DFT results

Q: What does GGA-PBEsol give for a 2-atom Sb cluster on bare θ-TaN(0001), ending in Ta (lowest flat-lying form)?
A: The shortest Sb-Sb distance within the cluster is 3.64 Å, the shortest distance to a surface Ta atom is 2.73 Å, the net Bader charge on the cluster is -0.96 e, the net Hirshfeld spin moment on the cluster is 0.0 μB and the adhesion energy against the free cluster frozen in this shape (positive if bound) is 9.31 eV.

Task: estimate the GGA-PBEsol result for Sb_5 cluster on the clean RuAl(110) surface (lowest flat-lying form).
Answer: shortest Sb-Sb distance within the cluster 3.29 Å, shortest distance to a surface Ru atom 2.58 Å, net Bader charge on the cluster 0.05 e, net Hirshfeld spin moment on the cluster 0.0 μB and adhesion energy against the free cluster frozen in this shape (positive if bound) 17.73 eV

Q: What does r2SCAN+rVV10 give for 6-atom antimony cluster on the (111) surface of aluminum (lowest heaped or upright form)?
A: The shortest Sb-Sb distance within the cluster is 2.84 Å, the shortest distance to a surface Al atom is 2.72 Å, the net Hirshfeld spin moment on the cluster is 0.0 μB and the adhesion energy against the free cluster frozen in this shape (positive if bound) is 9.17 eV.

Q: What does r2SCAN+rVV10 give for a 6-atom Sb cluster on bare Si(100), with buckled dimers (p(2×2)) (lowest heaped or upright form)?
A: The shortest Sb-Sb distance within the cluster is 2.85 Å, the shortest distance to a surface Si atom is 2.56 Å, the net Hirshfeld spin moment on the cluster is 0.0 μB and the adhesion energy against the free cluster frozen in this shape (positive if bound) is 10.22 eV.

Q: What does r2SCAN+rVV10 give for Sb4 cluster adsorbed on monolayer MoSe2 (lowest heaped or upright form)?
A: The shortest Sb-Sb distance within the cluster is 2.82 Å, the shortest distance to a surface Se atom is 3.84 Å, the net Bader charge on the cluster is 0.09 e, the net Hirshfeld spin moment on the cluster is 0.0 μB and the adhesion energy against the free cluster frozen in this shape (positive if bound) is 0.60 eV.